Calculated properties

* Nb6FeSb2 (P-62m): MACE-MPA-0 (machine-learned potential) C44 63.96 GPa, Poisson's ratio νH in the Hill approximation 0.375, aggregate compressional wave velocity VP 5.362 km/s, polycrystalline shear wave velocity 2.398 km/s, Debye temperature ΘD from the average sound velocity 305.7 K
* ordered Mg0.5Zn0.5MoP2 (P-3m1): MACE-MPA-0 (machine-learned potential) C44 50.43 GPa, Poisson's ratio νH in the Hill approximation 0.289, aggregate compressional wave velocity VP 5.260 km/s, polycrystalline shear wave velocity 2.867 km/s, Debye temperature ΘD from the average sound velocity 380.6 K